According to PW91, C5 N1 Nb8 (Cmmm) (remark: doubtful: it includes the strain energy of another functional's geometry) has an energy of mixing from Nb4N3 and Nb4C3 in the I4/mmm structure of 3.179 meV/atom.